Relaxed structures from a DFT study of these cases:
- a Si dangling bond (backed by three C) with N in place of the Si near the interface of SiO2 on the polar faces of 4H-SiC (model 3)
- a Si dangling bond (backed by three C) near the interface of SiO2 on the polar faces of 4H-SiC (model 3)

They can include metastable forms and reference structures, such as a clean host or a free molecule. Learned potentials proposed many of the starting structures, and made any amorphous part.

A periodic cell (C91H7NO62Si118, charge -2), relaxed in r2SCAN:
279
Lattice="11.0972 0 0 -0.4268 11.089 0 -0.2774 0.1456 26.3739" pbc="T T T"
C 4.122 4.503 0.596
C 3.273 7.49 0.573
C 0.037 0.058 0.732
C 8.03 0.795 0.658
C 5.028 1.531 0.685
C 1.958 2.19 0.738
C 10.129 3.018 0.713
C 7.132 3.769 0.667
C 1.154 5.227 0.729
C 6.312 6.715 0.744
C 5.508 9.651 0.661
C 9.298 5.973 0.776
C 0.332 8.179 0.775
C 8.51 8.99 0.805
C 2.414 10.415 0.825
Si 3.715 2.757 1.229
Si 9.771 1.27 1.267
Si 6.735 2.032 1.304
Si 0.725 3.504 1.327
Si 8.848 4.249 1.312
Si 5.849 4.988 1.299
Si 2.864 5.745 1.259
Si 8.03 7.21 1.333
Si 5.012 7.946 1.291
Si 4.188 10.89 1.274
Si -0.105 6.462 1.359
Si 2.028 8.663 1.365
Si 10.229 9.451 1.398
Si 7.174 10.19 1.36
Si 1.625 0.55 1.609
C 9.731 1.281 3.184
C 6.727 2.025 3.185
C 3.723 2.766 3.151
C 0.748 3.503 3.213
C 8.855 4.242 3.2
C 5.859 4.986 3.181
C 2.885 5.736 3.163
C -0.096 6.465 3.236
C 8.018 7.222 3.213
C 5.01 7.946 3.182
C 2.041 8.671 3.245
C 7.166 10.168 3.225
C 4.17 10.892 3.183
C 10.179 9.431 3.268
C 1.615 0.548 3.394
Si 6.302 0.301 3.845
Si 8.44 2.514 3.831
Si 5.438 3.26 3.816
Si 2.459 4.006 3.824
Si 7.578 5.48 3.832
Si 4.584 6.221 3.828
Si 6.725 8.437 3.844
Si 3.345 1.052 3.881
Si 0.313 1.798 3.901
Si 10.566 4.741 3.855
Si 1.612 6.949 3.867
Si 9.727 7.701 3.874
Si 3.744 9.173 3.857
Si 0.769 9.891 3.941
Si 8.881 10.657 3.868
C 6.305 0.296 5.729
C 8.439 2.514 5.718
C 5.445 3.259 5.707
C 2.465 4.005 5.719
C 10.575 4.744 5.739
C 7.58 5.48 5.719
C 4.589 6.221 5.716
C 1.615 6.956 5.75
C 6.725 8.432 5.729
C 3.744 9.177 5.744
C 8.872 10.651 5.75
C 3.334 1.049 5.758
C 0.324 1.791 5.772
C 9.723 7.7 5.755
C 0.765 9.905 5.805
Si 5.868 4.989 6.35
Si 1.615 0.557 6.409
Si 9.715 1.288 6.385
Si 6.727 2.023 6.351
Si 3.744 2.777 6.371
Si 0.76 3.519 6.387
Si 8.866 4.245 6.355
Si 2.89 5.727 6.378
Si -0.092 6.47 6.39
Si 8.012 7.205 6.37
Si 5.019 7.94 6.376
Si 2.046 8.674 6.415
Si 10.147 9.42 6.417
Si 7.162 10.151 6.376
Si 4.176 10.896 6.387
C 9.719 1.283 8.245
C 6.724 2.017 8.222
C 3.736 2.776 8.242
C 8.872 4.246 8.221
C 5.864 4.989 8.224
C 8.02 7.207 8.239
C 1.613 0.56 8.286
C 0.764 3.519 8.261
C 2.885 5.731 8.257
C -0.085 6.482 8.264
C 5.019 7.936 8.254
C 2.044 8.679 8.29
C 10.152 9.427 8.29
C 7.166 10.14 8.252
C 4.17 10.892 8.258
Si 7.154 3.752 8.834
Si 10.996 0.065 8.944
Si 8.017 0.781 8.873
Si 5.005 1.539 8.878
Si 2.04 2.289 8.931
Si 10.151 3.003 8.879
Si 4.151 4.494 8.894
Si 1.181 5.245 8.922
Si 9.305 5.979 8.873
Si 6.319 6.713 8.878
Si 3.315 7.444 8.935
Si 8.459 8.916 8.942
Si 5.456 9.659 8.896
Si 2.461 10.407 8.927
Si 0.334 8.207 8.96
C 8.01 0.764 10.736
C 10.149 2.992 10.741
C 7.149 3.747 10.684
C 9.323 5.965 10.732
C 6.332 6.707 10.747
C -0.107 0.074 10.823
C 4.99 1.536 10.751
C 2.039 2.303 10.823
C 4.136 4.496 10.774
C 1.171 5.252 10.807
C 3.314 7.442 10.835
C 8.476 8.894 10.836
C 5.457 9.649 10.771
C 2.459 10.414 10.81
C 0.343 8.22 10.851
Si 6.721 2.013 11.289
Si 8.874 4.234 11.3
Si 5.866 4.981 11.312
Si 9.681 1.292 11.447
Si 0.723 3.532 11.45
Si 5.05 7.915 11.407
Si 7.182 10.122 11.408
Si 4.177 10.888 11.4
Si 1.602 0.573 11.457
Si 3.75 2.787 11.477
Si 2.854 5.716 11.485
Si -0.106 6.493 11.463
Si 8.063 7.136 11.455
Si 2.05 8.703 11.505
Si 10.168 9.441 11.607
C 6.698 1.979 13.092
C 8.84 4.2 13.093
C 5.805 4.97 13.119
C 1.639 0.631 13.33
C 0.654 3.554 13.309
C -0.182 6.535 13.335
C 5.113 7.87 13.274
C 7.185 10.096 13.275
C 4.209 10.881 13.276
C 9.602 1.321 13.369
C 3.777 2.801 13.449
C 2.801 5.72 13.435
C 8.184 6.968 13.376
C 2.107 8.748 13.429
C 10.225 9.601 13.431
Si 6.349 0.307 13.768
Si 0.234 1.83 13.849
Si 8.272 2.635 13.846
Si 7.506 5.228 13.844
Si 4.602 6.148 13.85
Si 3.37 1.039 13.911
Si 5.626 3.288 13.887
Si 10.325 4.91 13.927
Si 6.909 8.305 13.862
Si 2.331 3.939 14.032
Si 1.526 7.063 14.017
Si 3.895 9.15 13.955
Si 0.779 10.02 14.041
Si 8.863 10.636 13.984
N 9.534 6.717 14.072
C 7.144 3.714 15.097
O 6.457 0.535 15.39
O 3.467 0.857 15.541
O 0.116 1.853 15.478
O 4.823 5.942 15.469
O 6.78 8.211 15.49
O 10.271 4.652 15.574
O 4.277 9.123 15.594
O 8.496 10.696 15.635
O 2.061 3.652 15.688
O 1.692 7.215 15.67
O 1.042 10.261 15.708
H 7.154 3.723 16.182
Si 7.143 11.089 16.427
Si 1.036 2.65 16.527
Si 5.607 8.723 16.474
Si 2.423 0.176 16.569
Si 10.535 4.827 17.132
Si 4.686 6.059 17.055
Si 1.821 6.771 17.205
O 1.754 1.454 17.343
O 6.343 9.933 17.275
O 7.9 1.195 17.463
O 0.561 5.881 17.548
O 3.152 5.915 17.489
O 5.241 7.522 17.508
O 0.076 3.407 17.602
O 5.463 4.857 17.8
O 2.743 10.534 17.808
O 9.327 5.421 18.064
O 1.805 7.872 18.404
Si 7.584 1.66 18.943
O 7.009 3.168 19.017
Si 5.701 4.101 19.194
Si 9.64 6.245 19.442
O 10.498 7.642 19.448
Si 2.579 10.526 19.406
O 4.448 3.175 19.646
O 6.52 0.672 19.693
Si 0.903 8.223 19.703
O 8.975 1.612 19.783
O 1.152 9.835 19.84
O 3.823 9.604 19.929
O 8.19 6.652 20.023
O 3.067 0.922 20.081
O 5.97 5.213 20.342
O 10.444 5.178 20.39
O 5.897 7.873 20.509
Si 3.841 2.169 20.767
Si 6.776 6.543 20.776
Si 4.779 8.923 21.032
O 1.366 7.63 21.161
Si 6.272 0.592 21.301
Si 9.037 1.691 21.383
O 5.026 1.542 21.686
O 2.914 3.029 21.775
O 9.394 3.188 21.839
Si 10.353 4.484 21.836
O 5.573 10.151 21.76
O 10.126 0.67 21.997
O 7.6 1.217 21.992
O 3.832 8.095 22.044
O 2.77 5.683 22.092
Si 2.468 7.268 22.285
O 7.104 6.379 22.364
O 0.682 4.108 22.475
Si 2.285 4.237 22.634
O 9.646 5.549 22.805
O 8.74 9.646 23.245
Si 8.249 6.001 23.427
Si 9.501 11.067 23.435
O 2.018 7.597 23.849
O -0.126 11.027 24.103
O 2.703 4.188 24.215
O 8.665 7.289 24.293
Si 8.057 8.751 24.41
O 9.031 0.839 24.459
O 7.752 4.929 24.501
O 6.45 8.628 24.507
O 5.273 4.126 24.601
O 7.15 2.44 24.652
O 4.08 6.407 24.744
O 3.962 9.115 24.671
O 5.96 11.113 24.655
Si 3.17 7.734 25.041
Si 3.916 4.825 25.108
Si 7.593 1 25.184
Si 6.753 3.882 25.195
Si 5.384 9.683 25.184
Si 0.822 0.397 25.555
O 1.363 1.971 25.688
O 8.541 9.446 25.777
O 1.747 10.553 25.771
H 4.757 1.66 25.96
H 9.885 3.188 25.989
H 0.823 5.367 26.004
H 6.053 6.857 26.023
H 9.057 6.133 26.062
H 0.055 8.336 26.052

A periodic cell (C91H7NO62Si118, charge -1, net moment 1 μB), relaxed in r2SCAN:
279
Lattice="11.0972 0 0 -0.4268 11.089 0 -0.2774 0.1456 26.3739" pbc="T T T"
C 4.119 4.497 0.597
C 3.268 7.486 0.58
C 0.033 0.053 0.737
C 8.027 0.789 0.662
C 5.024 1.526 0.688
C 1.954 2.184 0.741
C 10.125 3.012 0.718
C 7.13 3.764 0.669
C 1.149 5.221 0.733
C 6.308 6.709 0.748
C 5.505 9.646 0.666
C 9.293 5.967 0.781
C 0.328 8.173 0.779
C 8.505 8.984 0.809
C 2.41 10.41 0.83
Si 3.711 2.752 1.228
Si 9.767 1.264 1.268
Si 6.732 2.027 1.303
Si 0.721 3.498 1.328
Si 8.845 4.242 1.314
Si 5.846 4.982 1.299
Si 2.86 5.739 1.258
Si 8.025 7.204 1.333
Si 5.008 7.941 1.293
Si 4.184 10.885 1.274
Si -0.11 6.456 1.359
Si 2.023 8.658 1.366
Si 10.224 9.446 1.399
Si 7.17 10.184 1.362
Si 1.62 0.544 1.611
C 9.725 1.274 3.19
C 6.722 2.019 3.189
C 3.717 2.759 3.154
C 0.742 3.496 3.218
C 8.85 4.234 3.205
C 5.854 4.978 3.184
C 2.879 5.728 3.167
C -0.102 6.457 3.24
C 8.011 7.215 3.217
C 5.004 7.939 3.186
C 2.034 8.664 3.249
C 7.16 10.161 3.23
C 4.164 10.887 3.187
C 10.172 9.424 3.272
C 1.609 0.542 3.399
Si 6.296 0.296 3.844
Si 8.434 2.507 3.832
Si 5.431 3.253 3.814
Si 2.453 3.999 3.823
Si 7.572 5.473 3.832
Si 4.578 6.213 3.826
Si 6.719 8.43 3.842
Si 3.339 1.046 3.88
Si 0.306 1.791 3.902
Si 10.56 4.734 3.855
Si 1.605 6.942 3.865
Si 9.721 7.694 3.873
Si 3.738 9.167 3.854
Si 0.762 9.884 3.94
Si 8.874 10.651 3.868
C 6.297 0.29 5.733
C 8.432 2.507 5.727
C 5.437 3.25 5.71
C 2.457 3.997 5.724
C 10.567 4.735 5.745
C 7.573 5.47 5.723
C 4.582 6.213 5.719
C 6.717 8.424 5.731
C 3.736 9.171 5.744
C 3.325 1.041 5.763
C 0.316 1.784 5.779
C 1.607 6.949 5.753
C 9.714 7.691 5.758
C 0.756 9.898 5.808
C 8.864 10.644 5.755
Si 5.861 4.978 6.346
Si 1.606 0.55 6.407
Si 9.708 1.28 6.386
Si 6.72 2.017 6.351
Si 3.736 2.769 6.369
Si 0.752 3.511 6.387
Si 8.859 4.238 6.358
Si 2.882 5.719 6.374
Si -0.101 6.461 6.386
Si 8.003 7.195 6.367
Si 5.009 7.934 6.368
Si 2.039 8.668 6.406
Si 10.137 9.411 6.41
Si 7.153 10.143 6.372
Si 4.168 10.89 6.384
C 6.718 2.012 8.229
C 3.727 2.767 8.247
C 8.867 4.241 8.233
C 5.856 4.975 8.223
C 8.006 7.194 8.24
C 5.005 7.931 8.247
C 1.601 0.551 8.295
C 9.712 1.273 8.256
C 0.755 3.511 8.272
C 2.876 5.722 8.259
C -0.097 6.472 8.267
C 2.036 8.674 8.287
C 10.139 9.413 8.292
C 7.154 10.132 8.253
C 4.161 10.887 8.261
Si 7.151 3.748 8.84
Si 8.005 0.772 8.87
Si 5 1.533 8.877
Si 2.032 2.281 8.927
Si 10.14 2.996 8.884
Si 4.145 4.485 8.888
Si 1.172 5.24 8.918
Si 9.292 5.975 8.887
Si 6.297 6.703 8.867
Si 3.304 7.436 8.923
Si 0.329 8.193 8.934
Si 8.439 8.9 8.929
Si 5.444 9.65 8.89
Si 2.456 10.4 8.922
Si 10.558 11.137 8.937
C 8 0.755 10.738
C 7.155 3.748 10.699
C 6.3 6.701 10.723
C 4.991 1.534 10.757
C 2.03 2.292 10.833
C 10.14 2.98 10.76
C 4.129 4.486 10.773
C 1.161 5.252 10.814
C 9.312 5.977 10.758
C 3.295 7.434 10.827
C 0.348 8.214 10.832
C 8.454 8.88 10.829
C 5.444 9.642 10.772
C 2.456 10.412 10.813
C 10.555 11.138 10.843
Si 6.723 2.014 11.292
Si 8.877 4.244 11.32
Si 5.86 4.981 11.309
Si 1.598 0.56 11.449
Si 9.667 1.269 11.44
Si 0.722 3.532 11.426
Si 5.025 7.906 11.401
Si 7.165 10.113 11.399
Si 4.177 10.889 11.4
Si 3.75 2.78 11.472
Si 2.859 5.707 11.475
Si -0.105 6.512 11.465
Si 8.011 7.133 11.484
Si 2.053 8.7 11.494
Si 10.154 9.4 11.514
C 6.723 1.986 13.099
C 8.901 4.249 13.138
C 5.817 4.957 13.121
C 1.601 0.609 13.332
C 0.672 3.589 13.305
C 7.916 7.023 13.307
C 5.019 7.882 13.272
C 7.159 10.07 13.269
C 4.207 10.892 13.282
C 9.631 1.233 13.364
C 3.774 2.786 13.445
C 2.846 5.693 13.429
C -0.103 6.705 13.398
C 2.113 8.751 13.429
C 10.249 9.277 13.476
Si 6.357 0.313 13.775
Si 0.223 1.827 13.849
Si 7.515 5.286 13.845
Si 6.776 8.286 13.842
Si 3.365 1.033 13.918
Si 8.29 2.643 13.877
Si 5.641 3.288 13.895
Si 10.458 4.904 13.896
Si 4.621 6.14 13.855
Si 2.371 3.94 14.035
Si 1.656 7.044 14.04
N 10.189 7.849 14.012
Si 3.875 9.167 13.964
Si 8.822 10.531 14.014
Si 0.833 9.991 14.071
C 7.155 3.731 15.104
O 6.487 0.529 15.394
O 3.434 0.872 15.547
O 0.078 1.904 15.465
O 10.176 4.91 15.53
O 4.816 5.929 15.476
O 6.698 8.225 15.476
O 4.229 9.159 15.604
O 2.05 3.668 15.678
O 1.829 7.216 15.682
O 1.033 10.261 15.723
O 8.49 10.6 15.651
H 7.165 3.746 16.19
Si 1.01 2.686 16.519
Si 5.551 8.732 16.486
Si 7.143 11.051 16.45
Si 2.404 0.198 16.592
Si 10.503 4.937 17.099
Si 4.691 6.041 17.068
Si 1.876 6.776 17.231
O 1.702 1.479 17.336
O 6.308 9.925 17.293
O 7.95 1.153 17.465
O 0.008 3.485 17.509
O 0.568 5.94 17.51
O 3.164 5.858 17.524
O 5.186 7.527 17.511
O 5.51 4.86 17.792
O 2.732 10.567 17.818
O 9.316 5.514 18.052
O 1.857 7.874 18.428
Si 7.622 1.648 18.94
O 7.052 3.16 18.974
Si 5.75 4.095 19.186
O 10.524 7.674 19.44
Si 2.596 10.547 19.425
Si 9.644 6.295 19.456
O 4.493 3.174 19.636
O 6.547 0.677 19.688
Si 0.931 8.236 19.716
O 9.01 1.607 19.779
O 1.174 9.847 19.849
O 3.848 9.631 19.924
O 8.205 6.71 20.049
O 3.077 0.949 20.077
O 6.03 5.203 20.331
O 10.442 5.198 20.368
O 5.881 7.861 20.512
Si 3.869 2.186 20.766
Si 6.787 6.552 20.79
Si 4.79 8.937 21.038
O 1.373 7.634 21.17
Si 6.297 0.599 21.298
Si 9.065 1.695 21.383
O 5.046 1.542 21.68
O 2.945 3.057 21.761
O 9.428 3.193 21.822
Si 10.368 4.502 21.82
O 5.604 10.156 21.754
O 10.138 0.664 22.003
O 7.62 1.237 21.984
O 2.807 5.705 22.093
O 3.827 8.137 22.053
Si 2.48 7.283 22.296
O 0.706 4.143 22.445
O 7.103 6.38 22.377
Si 2.308 4.259 22.624
O 9.65 5.56 22.787
O 8.734 9.641 23.248
Si 8.257 5.997 23.431
Si 9.5 11.06 23.44
O 2.018 7.599 23.857
O -0.129 11.013 24.11
O 2.709 4.194 24.209
O 8.666 7.282 24.303
Si 8.054 8.744 24.414
O 9.031 0.836 24.46
O 7.774 4.91 24.497
O 6.448 8.618 24.513
O 5.282 4.138 24.601
O 7.139 2.431 24.656
O 3.958 9.116 24.681
O 5.961 11.104 24.657
O 4.081 6.411 24.753
Si 3.168 7.735 25.049
Si 3.92 4.828 25.107
Si 7.592 0.994 25.186
Si 6.758 3.878 25.193
Si 5.384 9.676 25.187
Si 0.819 0.39 25.558
O 1.359 1.965 25.692
O 8.536 9.442 25.782
O 1.743 10.547 25.778
H 4.754 1.655 25.963
H 9.881 3.181 25.993
H 0.819 5.36 26.008
H 6.049 6.852 26.027
H 9.053 6.125 26.066
H 0.049 8.33 26.055

A periodic cell (C91H7NO62Si118, charge +1, net moment 1 μB), relaxed in r2SCAN:
279
Lattice="11.0972 0 0 -0.4268 11.089 0 -0.2774 0.1456 26.3739" pbc="T T T"
C 4.124 4.496 0.596
C 3.273 7.484 0.585
C 0.039 0.053 0.739
C 8.032 0.788 0.662
C 5.029 1.525 0.69
C 1.96 2.183 0.742
C 10.13 3.012 0.718
C 7.136 3.764 0.668
C 1.156 5.22 0.735
C 5.508 9.645 0.668
C 9.298 5.966 0.783
C 6.312 6.708 0.75
C 0.334 8.172 0.781
C 8.509 8.982 0.81
C 2.415 10.41 0.834
Si 3.716 2.752 1.222
Si 9.772 1.262 1.26
Si 6.738 2.027 1.296
Si 0.727 3.497 1.323
Si 8.849 4.242 1.307
Si 5.85 4.98 1.292
Si 2.867 5.738 1.254
Si 8.029 7.203 1.329
Si 5.012 7.94 1.289
Si 4.189 10.884 1.27
Si -0.104 6.455 1.354
Si 2.029 8.657 1.363
Si 10.229 9.446 1.391
Si 7.173 10.184 1.356
Si 1.625 0.544 1.609
C 9.731 1.275 3.191
C 6.727 2.021 3.191
C 3.724 2.76 3.158
C 0.749 3.497 3.221
C 8.856 4.234 3.207
C 5.86 4.979 3.187
C 2.886 5.728 3.172
C -0.095 6.457 3.242
C 8.017 7.214 3.22
C 5.01 7.939 3.19
C 7.165 10.162 3.232
C 4.169 10.887 3.191
C 2.041 8.664 3.255
C 10.178 9.424 3.274
C 1.615 0.543 3.403
Si 6.301 0.298 3.835
Si 8.44 2.506 3.823
Si 5.437 3.254 3.809
Si 2.46 3.999 3.818
Si 10.566 4.733 3.846
Si 7.577 5.472 3.823
Si 4.585 6.213 3.82
Si 6.724 8.43 3.834
Si 3.745 9.168 3.849
Si 3.345 1.048 3.875
Si 0.312 1.792 3.894
Si 1.613 6.941 3.859
Si 9.727 7.694 3.862
Si 0.77 9.885 3.932
Si 8.88 10.651 3.857
C 6.302 0.294 5.735
C 8.438 2.507 5.729
C 5.443 3.254 5.718
C 2.464 3.998 5.731
C 10.574 4.735 5.748
C 7.579 5.471 5.727
C 4.589 6.214 5.726
C 6.724 8.425 5.734
C 3.332 1.045 5.769
C 0.323 1.785 5.782
C 1.616 6.948 5.758
C 9.723 7.691 5.759
C 3.745 9.172 5.751
C 0.766 9.9 5.811
C 8.871 10.645 5.755
Si 6.725 2.02 6.342
Si 8.865 4.237 6.343
Si 5.867 4.981 6.342
Si 8.01 7.196 6.348
Si 1.614 0.552 6.396
Si 9.715 1.282 6.373
Si 3.743 2.773 6.366
Si 0.76 3.511 6.378
Si 2.891 5.718 6.369
Si -0.092 6.46 6.37
Si 5.018 7.933 6.362
Si 2.048 8.668 6.396
Si 10.147 9.413 6.391
Si 7.157 10.148 6.354
Si 4.174 10.893 6.375
C 6.722 2.016 8.233
C 8.873 4.239 8.234
C 5.865 4.983 8.24
C 8.017 7.198 8.24
C 7.157 10.14 8.248
C 1.609 0.553 8.3
C 9.719 1.275 8.258
C 3.735 2.773 8.26
C 0.764 3.511 8.279
C 2.887 5.722 8.273
C -0.086 6.47 8.269
C 5.017 7.93 8.261
C 2.046 8.674 8.293
C 10.15 9.416 8.288
C 4.166 10.891 8.265
Si 7.156 3.749 8.833
Si 10.992 0.052 8.916
Si 8.008 0.78 8.855
Si 5.005 1.535 8.873
Si 2.042 2.281 8.924
Si 10.149 2.997 8.872
Si 4.157 4.489 8.897
Si 1.183 5.237 8.905
Si 9.301 5.969 8.851
Si 6.315 6.708 8.86
Si 3.314 7.437 8.92
Si 0.34 8.193 8.912
Si 8.443 8.916 8.885
Si 5.447 9.657 8.879
Si 2.463 10.402 8.914
C 8.001 0.767 10.735
C 7.16 3.752 10.705
C 9.32 5.969 10.745
C 4.992 1.537 10.766
C 2.039 2.289 10.847
C 10.148 2.981 10.761
C 4.15 4.496 10.807
C 1.173 5.246 10.825
C 6.334 6.714 10.757
C 3.311 7.434 10.842
C 0.35 8.207 10.839
C 8.456 8.907 10.803
C 5.446 9.65 10.77
C 2.458 10.407 10.817
C -0.54 11.139 10.843
Si 6.72 2.019 11.289
Si 8.877 4.231 11.306
Si 5.887 4.988 11.325
Si 1.603 0.552 11.446
Si 9.667 1.274 11.423
Si 0.731 3.52 11.424
Si -0.101 6.49 11.401
Si 8.053 7.167 11.374
Si 5.041 7.921 11.395
Si 10.149 9.408 11.449
Si 7.154 10.139 11.377
Si 4.175 10.893 11.398
Si 3.758 2.781 11.483
Si 2.868 5.712 11.489
Si 2.064 8.699 11.487
C 6.715 2.001 13.105
C 8.901 4.227 13.134
C 5.887 5.025 13.153
C 1.568 0.564 13.335
C 9.629 1.236 13.35
C 0.682 3.569 13.31
C 5.097 7.877 13.269
C 7.139 10.115 13.257
C 4.195 10.889 13.289
C -0.245 6.657 13.378
C 8.287 7.213 13.363
C 2.113 8.728 13.433
C 3.78 2.793 13.473
C 2.816 5.709 13.46
C 10.105 9.215 13.462
N 9.731 7.683 13.58
Si 6.326 0.339 13.788
Si 3.348 1.016 13.94
Si 0.223 1.804 13.853
Si 8.29 2.619 13.875
Si 5.661 3.313 13.912
Si 10.456 4.817 13.905
Si 7.59 5.252 13.936
Si 4.627 6.16 13.884
Si 6.828 8.369 13.858
Si 3.903 9.161 13.976
Si 8.769 10.581 14.008
Si 2.368 3.934 14.072
Si 1.598 7.057 14.066
Si 0.809 9.934 14.092
C 7.19 3.708 15.135
O 6.48 0.546 15.401
O 0.053 1.883 15.458
O 10.186 4.924 15.528
O 4.845 5.941 15.485
O 6.76 8.208 15.474
O 3.395 0.821 15.558
O 4.275 9.12 15.603
O 8.477 10.626 15.638
O 2.022 3.64 15.698
O 1.692 7.233 15.698
O 0.982 10.223 15.726
H 7.184 3.687 16.221
Si 0.973 2.653 16.537
Si 5.597 8.71 16.502
Si 7.139 11.083 16.47
Si 2.363 0.159 16.617
Si 10.485 4.91 17.126
Si 4.706 6.038 17.087
O 1.657 1.441 17.341
Si 1.838 6.774 17.256
O 6.337 9.921 17.281
O 7.951 1.178 17.472
O -0.063 3.433 17.5
O 0.594 5.851 17.538
O 3.164 5.904 17.476
O 5.25 7.509 17.518
O 5.486 4.832 17.792
O 2.692 10.523 17.825
O 9.297 5.531 18.031
O 1.808 7.867 18.437
Si 7.621 1.658 18.965
O 7.043 3.166 18.976
Si 5.728 4.08 19.204
O 10.495 7.658 19.441
Si 2.574 10.527 19.447
Si 9.611 6.281 19.469
O 4.474 3.151 19.624
O 6.547 0.671 19.685
Si 0.894 8.225 19.747
O 9.012 1.617 19.789
O 3.834 9.615 19.918
O 1.149 9.833 19.866
O 8.166 6.688 20.038
O 3.059 0.937 20.067
O 5.99 5.197 20.335
O 10.411 5.165 20.346
O 5.854 7.847 20.517
Si 3.851 2.172 20.769
Si 6.757 6.54 20.805
Si 4.771 8.929 21.049
O 1.343 7.612 21.186
Si 6.29 0.59 21.301
Si 9.062 1.691 21.399
O 5.033 1.529 21.672
O 2.931 3.05 21.756
O 9.417 3.189 21.844
Si 10.358 4.496 21.82
O 5.593 10.148 21.75
O 10.136 0.655 22.004
O 7.611 1.23 21.983
O 2.803 5.7 22.095
O 3.796 8.143 22.058
Si 2.461 7.273 22.31
O 0.699 4.147 22.438
O 7.087 6.367 22.384
Si 2.301 4.254 22.625
O 9.644 5.58 22.761
O 8.738 9.633 23.251
Si 8.256 5.993 23.43
Si 9.505 11.051 23.442
O 2.006 7.591 23.87
O -0.123 11.01 24.111
O 2.711 4.187 24.207
O 8.66 7.274 24.309
Si 8.055 8.739 24.416
O 9.034 0.831 24.461
O 7.795 4.895 24.495
O 6.448 8.615 24.517
O 5.29 4.146 24.599
O 7.135 2.424 24.657
O 3.955 9.114 24.684
O 5.961 11.1 24.657
O 4.08 6.411 24.754
Si 3.166 7.733 25.05
Si 3.922 4.826 25.1
Si 7.594 0.988 25.181
Si 6.765 3.876 25.187
Si 5.383 9.673 25.183
Si 0.827 0.389 25.555
O 1.367 1.964 25.696
O 8.54 9.438 25.785
O 1.749 10.545 25.783
H 4.759 1.653 25.964
H 9.887 3.182 25.993
H 0.826 5.359 26.009
H 6.052 6.853 26.029
H 9.056 6.127 26.067
H 0.058 8.329 26.057
